First-principles data

When a 2D slab of Cl₄GaOTa (C2, #5) (2 layers) is calculated with rVV10, the hole eff. mass (directional harmonic avg.) is 0.670 mₑ.
When a 2D slab of AlGeTe₃ (P3̄1m, #162) (2 layers) is calculated with r2SCAN-L, the hole eff. mass (directional harmonic avg.) is 0.258 mₑ.
We ran r2SCAN+SOC on Se₃Sn₂Sr (Pmc2₁, #26) and found that its hole eff. mass (directional harmonic avg.) is 0.368 mₑ.
When F₃GaRb (P1̄, #2) is calculated with SCAN+rVV10 (remark: doubtful), the hole eff. mass (directional harmonic avg.) is 5.148 mₑ.
We ran vdW-DF3-opt1 on Cu₂LaS₂Te₂Y (Pc, #7) and found that its hole eff. mass (directional harmonic avg.) is 0.330 mₑ and its energy of mixing ΔE_mix (reference states: YCuSTe and LaCuSTe, both in space group P21/c) is 6.697 meV per atom.
When Br₃LiSn (Cmc2₁, #36) is calculated with LDA, the hole eff. mass (directional harmonic avg.) is 2.103 mₑ.
When Li₂S₃Si (Cmc2₁, #36) is calculated with TASK, the hole eff. mass (directional harmonic avg.) is 1.262 mₑ.
We ran GLLB-SC on CdHg₂PbS₆Zn₂ (P1, #1) and found that its hole eff. mass (directional harmonic avg.) is 0.650 mₑ.
We ran r²SCAN on La2YScO6 (R3) and found that its hole eff. mass (directional harmonic avg.) is 1.549 mₑ, its polycrystalline shear modulus in the Voigt-Reuss-Hill approximation is 48.65 GPa, its Hill-averaged Young's modulus is 129.9 GPa, its energy of mixing ΔE_mix (reference states: LaYO₃ and LaScO₃, both in space group R3̄) is 6.525 meV per atom, its polycrystalline Poisson's ratio ν (Hill average) is 0.335 and its longitudinal wave speed c_L in a polycrystal is 5.944 km s⁻¹.
When I₄LiSc (C2/m, #12) is calculated with HSE06+D3 (remark: doubtful), the hole eff. mass (directional harmonic avg.) is 0.935 mₑ.
We ran LDA on a 2D slab of ordered GaSe₀.₅S₀.₅ (R3m, #160) (1 layer) and found that its hole eff. mass (directional harmonic avg.) is 3.027 mₑ.
When a sheet of In4Se3S (Pm) (2 layers) is calculated with r2SCAN+D3(BJ), the hole eff. mass (directional harmonic avg.) is 4.496 mₑ.
When ordered Rb₀.₅Li₀.₅HBrCl (C2, #5) is calculated with TASK, the hole eff. mass (directional harmonic avg.) is 1.890 mₑ.
We ran r²SCAN on Ag₂BrCl₃Cs₃I (I4̄m2, #119) and found that its hole eff. mass (directional harmonic avg.) is 0.785 mₑ.
We ran GGA-PBEsol on InAlSe2 (Pmn21) and found that its hole eff. mass (directional harmonic avg.) is 0.309 mₑ, its polycrystalline shear modulus in the Voigt-Reuss-Hill approximation is 21.59 GPa, its Hill-averaged Young's modulus is 53.13 GPa, its maximum phonon frequency at Γ (simulation cell) is 368.0 cm^-1, its polycrystalline Poisson's ratio ν (Hill average) is 0.231 and its longitudinal wave speed c_L in a polycrystal is 3.431 km s⁻¹.
We ran r2SCAN+D3(BJ) on a sheet of InSb3S6 (Cmc21) (2 layers) (remark: doubtful: two programs disagree under rVV10) and found that its hole eff. mass (directional harmonic avg.) is 0.962 mₑ.
When a 2D slab of SiSe₂ (silicon diselenide) (P4̄m2, #115) (2 layers) is calculated with r2SCAN+D3(BJ), the hole eff. mass (directional harmonic avg.) is 0.517 mₑ.
When a 2D slab of AsNbO₄ (P1̄, #2) (2 layers) is calculated with r2SCAN+D3(BJ), the hole eff. mass (directional harmonic avg.) is 2.431 mₑ.
When ordered Mg₀.₇₅Cd₀.₂₅Se (P4̄3m, #215) is calculated with vdW-DF3-opt1, the hole eff. mass (directional harmonic avg.) is 0.426 mₑ.
We ran r2SCAN+rVV10 on Br₂CoCrS₂ (P2₁/m, #11) and found that its hole eff. mass (directional harmonic avg.) is 0.885 mₑ and its highest spin moment of any atom is 3.022 μB.
We ran rVV10 on a sheet of Te2As2S (R-3m) (2 layers) and found that its hole eff. mass (directional harmonic avg.) is 0.300 mₑ.
When ordered Cs₀.₇₅K₀.₂₅VN₂ (P4̄m2, #115) is calculated with OFR2 (remark: doubtful), the hole eff. mass (directional harmonic avg.) is 0.275 mₑ.
We ran TASK on BiFO₃S (P2₁/m, #11) and found that its hole eff. mass (directional harmonic avg.) is 1.124 mₑ.
When Fr₂S₂Te (Cmc2₁, #36) is calculated with r²SCAN, the hole eff. mass (directional harmonic avg.) is 5.610 mₑ.
We ran GGA-PBEsol on In2S2Se (R-3m) and found that its hole eff. mass (directional harmonic avg.) is 0.866 mₑ.
We ran rMGGAC on MgP₂Sr₂ (Cmc2₁, #36) and found that its hole eff. mass (directional harmonic avg.) is 0.745 mₑ.
When Cs₃O₄Tc (I4̄2m, #121) is calculated with HSE (remark: doubtful), the hole eff. mass (directional harmonic avg.) is 7.490 mₑ.
When a 2D slab of ZrSe₂ (zirconium diselenide) (P6₃mc, #186) (2 layers) is calculated with LDA, the hole eff. mass (directional harmonic avg.) is 0.171 mₑ.
We ran GGA-PBEsol on F₄H₂HfK₂ (Amm2, #38) (remark: doubtful) and found that its hole eff. mass (directional harmonic avg.) is 3.065 mₑ.
We ran r2SCAN+D3(BJ) on ordered Al₀.₂₅In₀.₇₅Br₃ (C2, #5) and found that its hole eff. mass (directional harmonic avg.) is 1.625 mₑ and its energy of mixing ΔE_mix (reference states: InBr₃ and AlBr₃, both in space group C2/m) is 4.846 meV per atom.
In experiments on AlAs (F-43m), the shear modulus is 44 GPa and the Young's modulus is 116 GPa. When wurtzite aluminum arsenide is calculated with HSE, the hole eff. mass (directional harmonic avg.) is 0.318 mₑ, the polycrystalline shear modulus in the Voigt-Reuss-Hill approximation is 43.06 GPa, the Hill-averaged Young's modulus is 108.6 GPa, the stiffness matrix element C11 is 138.8 GPa, the stiffness matrix element C12 is 50.89 GPa and the stiffness matrix element C13 is 36.06 GPa.
When Lu2MoWN6 (R3) is calculated with GGA-PBEsol (remark: doubtful), the hole eff. mass (directional harmonic avg.) is 0.907 mₑ.